Ba2Pd3CuSb4 in P-4m2 was studied in DFT-r2SCAN, where its reflectance trough wavelength equals 510 nm and its reflectance at the dip equals 26 %. orthorhombic NiCa in Cmcm was studied in DFT-r2SCAN, where its reflectance trough wavelength equals 560 nm and its reflectance at the dip equals 47 %. orthorhombic Al5Cu3La2 in Ibam was studied in DFT-r2SCAN, where its reflectance trough wavelength equals 740 nm and its reflectance at the dip equals 49 %. tetragonal Rh4TiLa2Si3 in P-4m2 was studied in DFT-r2SCAN, where its reflectance trough wavelength equals 630 nm and its reflectance at the dip equals 45 %.